Simulation summary

With LDA, we obtain for Mn3PtN (P-4m2) a density of states within about 0.4 eV of the Fermi level of 1.015 states/eV per atom, a shear modulus (Hill average) of 125.1 GPa, a Young's modulus (Hill average) of 305.7 GPa, an elastic constant C11 of 377.9 GPa, an elastic constant C12 of 76.17 GPa and an elastic constant C13 of 93.32 GPa.

With PBEsol, we obtain for Hf4NbFe5 (P4/mmm) (ferromagnetic configuration) a density of states within about 0.4 eV of the Fermi level of 0.672 states/eV per atom, a spin polarisation near the Fermi level of 27.46 % and a largest spin moment on one atom of 0.661 μB.

With r²SCAN+D3(BJ)-ATM, we obtain for Pd4In3 (R-3) (ε_[1-100] = +1.5%, uniaxial) a density of states within about 0.4 eV of the Fermi level of 0.347 states/eV per atom.

With SOGGA11, we obtain for Zr2FeZn3 (P6_3/mmc) a density of states within about 0.4 eV of the Fermi level of 1.054 states/eV per atom and a spin polarisation near the Fermi level of -17.02 %.

With r2SCAN, we obtain for TiNb2AlC2 (P6_3/mmc) (keeping the HfNb2AlC2 lattice) a density of states within about 0.4 eV of the Fermi level of 0.326 states/eV per atom.

With PBEsol, we obtain for Pd9CuSn2 (P4/mmm) (ε_[110] = -2%, uniaxial) a density of states within about 0.4 eV of the Fermi level of 0.792 states/eV per atom, an energy relative to the unstrained cell of 2.779 meV/atom and a uniaxial stress, positive in tension of -3.111 GPa.

With r²SCAN-L, we obtain for SrFeRhAs2 (F222) (I-4m2 atomic arrangement) a density of states within about 0.4 eV of the Fermi level of 0.521 states/eV per atom.

Calculations on Ti2RhNiAg2Al2 (Fmm2) with HSE06 yield a density of states within about 0.4 eV of the Fermi level of 0.394 states/eV per atom.

With HSE06, we obtain for UAu2 (Cmmm) (+3% equibiaxial strain in (001)) a density of states within about 0.4 eV of the Fermi level of 0.564 states/eV per atom and a mean in-plane stress, positive in tension of 7.109 GPa.

Calculations on W5AlN6 (P3m1) with rev-vdW-DF2 yield a density of states within about 0.4 eV of the Fermi level of 0.562 states/eV per atom.

With rev-vdW-DF2, we obtain for tetraphosphorus triselenide (R-3m) a density of states within about 0.4 eV of the Fermi level of 0.128 states/eV per atom.

With r2SCAN, we obtain for Sr3RuFe2O9 (P-3m1) (-0.5% biaxial strain in the (11-20) plane) a density of states within about 0.4 eV of the Fermi level of 0.189 states/eV per atom, a spin polarisation near the Fermi level of 6.39 %, a largest spin moment on one atom of 3.553 μB, an energy relative to the unstrained cell of 0.656 meV/atom and a mean in-plane stress, positive in tension of -1.512 GPa.

With HSE06, we obtain for VPtGa (Cmcm) (ε_[010] = -3%, uniaxial) a density of states within about 0.4 eV of the Fermi level of 0.289 states/eV per atom, a largest spin moment on one atom of 2.222 μB and a uniaxial stress, positive in tension of -7.575 GPa.

With r2SCAN, we obtain for Y2Cu4As5 (I4/mmm) (ε_[110] = -0.8%, uniaxial) a density of states within about 0.4 eV of the Fermi level of 0.300 states/eV per atom, an energy relative to the unstrained cell of 0.433 meV/atom and a uniaxial stress, positive in tension of -0.973 GPa.

With PBEsol, we obtain for HfTaMn2 (Fm-3m) a density of states within about 0.4 eV of the Fermi level of 0.865 states/eV per atom, a spin polarisation near the Fermi level of -16.47 %, a largest spin moment on one atom of 0.268 μB and an energy relative to the P4/mmm order of 5.722 meV/atom.

Calculations on BaRhSi (P213) (-2% biaxial strain in the (110) plane) with rMS-RPBEl yield a density of states within about 0.4 eV of the Fermi level of 0.672 states/eV per atom.

With SOGGA, we obtain for VAg5 (P2/m) (at 6 GPa) a density of states within about 0.4 eV of the Fermi level of 0.630 states/eV per atom and a largest spin moment on one atom of 2.485 μB.

With r2SCAN, we obtain for Nb2MoReS8 (P3m1) a density of states within about 0.4 eV of the Fermi level of 0.358 states/eV per atom, a spin polarisation near the Fermi level of -12.14 % and a largest spin moment on one atom of 0.508 μB.

Calculations on CsRbCd2SbAs (Imm2) with PBEsol yield a density of states within about 0.4 eV of the Fermi level of 0.095 states/eV per atom.

With HSE06, we obtain for Zr2Ti2Ru3N7 (R3m) ((0001)-plane biaxial strain: -1.5%, cell clamped out of plane) a density of states within about 0.4 eV of the Fermi level of 0.137 states/eV per atom, an energy relative to the unstrained cell of 11.84 meV/atom and a mean in-plane stress, positive in tension of -12.73 GPa.

With vdW-DF-cx, we obtain for Sr3Ag2Zn2P4 (P-3m1) a density of states within about 0.4 eV of the Fermi level of 0.088 states/eV per atom.

Calculations on VSiC2 (P3m1) with LDA yield a density of states within about 0.4 eV of the Fermi level of 0.393 states/eV per atom.

With PBEsol, we obtain for IrPt4Ni3Si4 (Pm) a density of states within about 0.4 eV of the Fermi level of 0.247 states/eV per atom.

With rev-vdW-DF2, we obtain for U2RhCd8 (P4/mmm) a density of states within about 0.4 eV of the Fermi level of 1.102 states/eV per atom.

With r2SCAN, we obtain for Pd10Au2SeS (I4/mmm) (ε_[001] = +2%, uniaxial) a density of states within about 0.4 eV of the Fermi level of 0.614 states/eV per atom, an energy relative to the unstrained cell of 1.948 meV/atom and a uniaxial stress, positive in tension of 2.084 GPa.

Calculations on TaMo3S5Te3 (P3m1) with HSE06+D3(BJ) yield a density of states within about 0.4 eV of the Fermi level of 0.164 states/eV per atom.

Calculations on Ni3Pd3AgBi (Amm2) (ferromagnetic configuration) with PBEsol yield a density of states within about 0.4 eV of the Fermi level of 1.142 states/eV per atom, a spin polarisation near the Fermi level of -21.39 % and a largest spin moment on one atom of 0.256 μB.

With SG4, we obtain for HfMo6P4 (P-6m2) (at 6 GPa) a density of states within about 0.4 eV of the Fermi level of 0.652 states/eV per atom.

Calculations on MgCoO2 (P4/mmm) with r2SCAN (remark: not the ground state) yield a density of states within about 0.4 eV of the Fermi level of 0.463 states/eV per atom, a spin polarisation near the Fermi level of -55.95 % and a largest spin moment on one atom of 2.558 μB.

Calculations on Ni3Ag6InSb (Cm) (ε_[010] = -0.5%, uniaxial) with r2SCAN yield a density of states within about 0.4 eV of the Fermi level of 0.484 states/eV per atom.

Calculations on NbPd6Cu (Amm2) ((010)-plane biaxial strain: +3%, cell clamped out of plane) with HSE06 yield a density of states within about 0.4 eV of the Fermi level of 0.460 states/eV per atom, an energy relative to the unstrained cell of 30.15 meV/atom and a mean in-plane stress, positive in tension of 10.01 GPa.

With PBEsol, we obtain for Ca3Fe2O5Br2 (I4/mmm) (keeping the Ca3Fe2O5Cl2 lattice) a density of states within about 0.4 eV of the Fermi level of 0.426 states/eV per atom, a spin polarisation near the Fermi level of -48.23 % and a largest spin moment on one atom of 2.658 μB.